{"formula": "sinoite (Si2N2O)", "case": "substitutional carbon impurity at the nitrogen site paired with a nitrogen-on-oxygen antisite, charge -1, spin 1/2, about C1 symmetry, nucleus: N with 2 Si at 1.62 Å, part of the defect, 2.76 Å from the atom with the most spin", "xc": "r²SCAN on HSE06 geometries", "remark": "in a test radical the isotropic part was over 25% off the all-electron value", "isotropic ¹⁴N hyperfine coupling a [MHz]": 32.5, "axial ¹⁴N hyperfine coupling b (A∥ = a + 2b) [MHz]": 5.09}